Computed values

## adsorbed N atom on the bare (110) surface of niobium, adsorbate density 0.81 nm^-2
r2SCAN+rVV10 results
shortest bond from adsorbate N to surface Nb: 2.02 angstrom